tetragonal Cu2ZnSnS4(2 1 3) surface in I-4 | DFT (r2SCAN) (remark: may be polar) | specific surface energy 0.55 J/m²
tetragonal ordered Mg0.6Hg0.4Se(0 0 1) surface in I-4m2 | DFT (r2SCAN) | specific surface energy 0.16 J/m²
TiGeTe6 in C2/m, (001) surface | r2SCAN+rVV10 | specific surface energy 0.25 J/m²
Y3Au3Sb4 in I-43d, (111) surface | DFT (r2SCAN) (remark: may be polar) | specific surface energy 0.97 J/m²
orthorhombic ScSbTe3(0 0 1) surface in Pnma | r2SCAN+rVV10 | specific surface energy 0.18 J/m²
orthorhombic Y3Co2Ge7(1 3 1) surface in Cmmm, no spin | DFT (r2SCAN) | specific surface energy 1.10 J/m²
antiperovskite Nd3PbN(2 1 0) surface | DFT (r2SCAN) | specific surface energy 1.04 J/m²
tetragonal Hf3Sn(1 1 2) surface in I4/mmm | DFT (r2SCAN) | specific surface energy 1.57 J/m²
AlS in R3m, (11-20) surface | r2SCAN+rVV10 | specific surface energy 1.01 J/m²
gahnite (ZnAl2O4), (3 1 1) surface | DFT (r2SCAN) (remark: may be polar) | specific surface energy 1.96 J/m²
Fe3Co4Al in P4/mmm, (100) surface | DFT (r2SCAN) | specific surface energy 2.65 J/m²
SrCu4Ag in Cmmm, (201) surface | DFT (r2SCAN) | specific surface energy 1.06 J/m²
orthorhombic MgZnTeSe(0 1 0) surface in Pca21 | DFT (r2SCAN) | specific surface energy 0.29 J/m²
tetragonal TlY5Te4(1 1 0) surface in I4/m | DFT (r2SCAN) | specific surface energy 0.60 J/m²
orthorhombic Rb2HfO3(0 1 0) surface in Pnma | DFT (r2SCAN) | specific surface energy 0.45 J/m²
cubic La3BiO6(2 1 1) surface in I213 | DFT (r2SCAN) (remark: perhaps lowered by a distortion) | specific surface energy 0.87 J/m²
cubic BaHg(1 1 0) surface in Pm-3m | DFT (r2SCAN) | specific surface energy 0.46 J/m²
tetragonal CaY2O2(1 0 5) surface in I4/mmm | r2SCAN+rVV10 | specific surface energy 0.84 J/m²
orthorhombic Hf3ZnN(0 1 1) surface in Cmcm | r2SCAN+rVV10 | specific surface energy 2.35 J/m²
triclinic Na2HfSi2O7(0 0 1) surface in P-1 | DFT (r2SCAN) | specific surface energy 1.03 J/m²
trigonal BaSb2O6(0001) surface in P-31m | DFT (r2SCAN) (remark: may be polar) | specific surface energy 2.11 J/m²
monoclinic Cu2CdSiSe3S(0 0 1) surface in Cm | DFT (r2SCAN) | specific surface energy 0.31 J/m²
monoclinic V5C2(1 1 -1) surface in C2/m | DFT (r2SCAN) | specific surface energy 3.03 J/m²
orthorhombic SrPtIn4(0 1 0) surface in Cmcm | r2SCAN+rVV10 | specific surface energy 0.98 J/m²
β-NbON(1 1 -1) surface | r2SCAN+rVV10 | specific surface energy 1.57 J/m²
hexagonal CaIn2(10-13) surface in P63/mmc | r2SCAN+rVV10 | specific surface energy 0.98 J/m²
tetragonal Ti4WN4(0 0 1) surface in I4/m | DFT (r2SCAN) | specific surface energy 1.80 J/m²
AgCd2GaSe2S2 in Cm, (11-1) surface | r2SCAN+rVV10 | specific surface energy 0.37 J/m²
Ti3RhC2 in P63/mmc, (0001) surface | DFT (r2SCAN) | specific surface energy 2.25 J/m²
orthorhombic Pd5CuIn2(2 0 1) surface in Pbam | DFT (r2SCAN) | specific surface energy 1.25 J/m²
monoclinic Ca5Ge2N6(1 1 1) surface in C2/c | DFT (r2SCAN) | specific surface energy 1.09 J/m²
cubic ordered CaSe0.25S0.75(1 1 0) surface in Pm-3m | DFT (r2SCAN) | specific surface energy 0.77 J/m²